{"compound": "amorphous InGaZnO4 of low density (5.53 g/cm³)", "system": "O atom (bonded to 1 In, 1 Ga and 1 Zn; 2.68 Å from the defect) at an O vacancy (charge +2; the missing O was bonded to 1 In, 2 Ga and 1 Zn; nearest metals Ga at 2.1 Å, Ga at 2.2 Å, In at 2.5 Å, Zn at 2.8 Å and Ga at 3.7 Å)", "method": "HSE06 on r2SCAN geometries", "remark": "such values missed their lab check; a learned potential made the glass", "¹⁷O NMR quadrupolar coupling parameter C_Q [MHz]": 4.53}